r2SCAN predicts that Mo15N16 (space group Cm) has a DOS at the Fermi level of 0.31 per eV per atom. r2SCAN gives SrCaAu (space group I4mm) a DOS at the Fermi level of 0.73 per eV per atom. r2SCAN predicts that IrTi3 (space group Immm) has a DOS at the Fermi level of 0.85 per eV per atom. r2SCAN gives Mn3GeN (space group Pm-3m) a DOS at the Fermi level of 0.43 per eV per atom. r2SCAN gives Sr2MgAg3 (space group Fmmm) a DOS at the Fermi level of 0.53 per eV per atom. r2SCAN predicts that Zr4C2O (space group C2/m) has a DOS at the Fermi level of 0.35 per eV per atom. r2SCAN predicts that RhRuO4 (space group I41md) has a DOS at the Fermi level of 0.41 per eV per atom. r2SCAN predicts that AuCu3Y2Ge4 (space group P-4m2) has a DOS at the Fermi level of 0.36 per eV per atom. r2SCAN predicts that Sc6BiSe5 (space group C2/m) has a DOS at the Fermi level of 0.54 per eV per atom. r2SCAN+U predicts that Ru2FeSr6O12 (space group C2/m) has a DOS at the Fermi level of 0.25 per eV per atom. r2SCAN gives PdIrHfSc (space group F-43m) a DOS at the Fermi level of 0.56 per eV per atom. r2SCAN+rVV10 predicts that Bi3Ni4La4Sb5 (space group P-4m2) has a DOS at the Fermi level of 0.63 per eV per atom. r2SCAN+rVV10 predicts that La5Y3P8 (space group R-3m) has a DOS at the Fermi level of 0.043 per eV per atom. r2SCAN+rVV10 predicts that YbK3At6 (space group C2) has a DOS at the Fermi level of 0.39 per eV per atom. r2SCAN gives Cu2NiMn (space group I4/mmm) a DOS at the Fermi level of 0.38 per eV per atom. r2SCAN gives BeFe2P (space group Fm-3m) a DOS at the Fermi level of 0.62 per eV per atom. r2SCAN predicts that Sn3GaRh2Ca2 (space group Cm) has a DOS at the Fermi level of 0.39 per eV per atom. r2SCAN gives PuPtHg (space group Cmcm) a DOS at the Fermi level of 0.64 per eV per atom. r2SCAN gives NiFeHf4P2 (space group Pm) a DOS at the Fermi level of 0.53 per eV per atom. r2SCAN predicts that VSc3C4 (space group Immm) has a DOS at the Fermi level of 0.33 per eV per atom. r2SCAN predicts that IrLaC (space group P42/mmc) has a DOS at the Fermi level of 0.35 per eV per atom. r2SCAN predicts that BiAg2Sc (space group P4/mmm) has a DOS at the Fermi level of 0.28 per eV per atom. r2SCAN+rVV10 gives PtNiTe2 (space group R3m) a DOS at the Fermi level of 0.48 per eV per atom. r2SCAN predicts that Y2MgSn (space group P4/mmm) has a DOS at the Fermi level of 0.56 per eV per atom.